Computed values

- monoclinic BiTaO4 [Cm]: r2SCAN average Bader volume of Bi 21.5 Å3, average Bader volume of Ta 9.3 Å3, average Bader volume of O 15.1 Å3
- monoclinic AgAuSe [P21]: r2SCAN+rVV10 ε2^inter(0.5 eV) 4.8, ε2^inter(0.75 eV) 4.6, ε2^inter(1 eV) 4.6, ε2^inter(1.25 eV) 6.8, ε2^inter(1.5 eV) 7.6, ε2^inter(2 eV) 6.5
- CaNi2As2 [I4/mmm]: r2SCAN shear modulus of elasticity 45.5 GPa, Young modulus 117 GPa, Poisson's ratio (μ) 0.29, volumetric mass density 6.25 g/cm3, bulk modulus 93.7 GPa, elastic anisotropy index Aᵁ 0.62
- trigonal MgTiPd2Ga2 [P-3m1]: r2SCAN ħω_p 4.73 eV, root-mean-square Fermi velocity 4.78 ×10⁵ m/s, interconnect figure of merit ρλ 11.4 ×10⁻¹⁶ Ω m², min. plasma freq. 4.48 eV, largest principal value of ωp 5.20 eV, resistivity–mean free path product along the best axis 9.67 ×10⁻¹⁶ Ω m²
- orthorhombic C3H10CdCl3N [Pnma]: r2SCAN+rVV10 elastic constant C11 25.5 GPa, elastic constant C12 9.0 GPa, elastic constant C13 9.0 GPa, elastic constant C22 38.8 GPa, elastic constant C23 9.8 GPa, elastic constant C33 25.1 GPa
- hexagonal Ti6Sn2As [P-62m]: r2SCAN elastic constant C11 207 GPa, elastic constant C12 92.4 GPa, elastic constant C13 98.1 GPa, elastic constant C33 154 GPa, elastic constant C44 72.0 GPa
- tetragonal BaCuFeCmO5 [P4mm]: r2SCAN+U n-type DOS effective mass 2.4 m_e, electron effective density of states (Nc) at room temperature 9.6e+19 per cm³, separation between the lowest conduction band and the next one of the same spin 1.78 eV, effective mass (holes) 2.5 m_e, density-of-states mass md* for holes 3.5 m_e, NV (300 K) 1.7e+20 per cm³
- trigonal FrCu3O2 [P-3m1]: r2SCAN n-type DOS effective mass 1.8 m_e, electron effective density of states (Nc) at room temperature 5.9e+19 per cm³, gap to the next-higher conduction band 0.98 eV, effective mass (holes) 1.2 m_e, density-of-states mass md* for holes 2.9 m_e, NV (300 K) 1.2e+20 per cm³